clean monoclinic HfO2(-111) surface, Nb atom (in Cl4Nb; bonded to 4 Cl, and to 2 O of the surface) of reacted NbCl5 (split into Cl4Nb (on Hf and O) and Cl (on Hf)), coverage 0.76 × 10¹⁴ cm⁻² by r2SCAN ΔSCF on r2SCAN+rVV10 geometries (remark: not checked against measurements; other products may be lower; less sure for a transition metal in a compound) → initial-state Nb 3d5/2 chemical shift referenced to Nb bonded to 5 Cl atoms in the free NbCl5 molecule -0.66 eV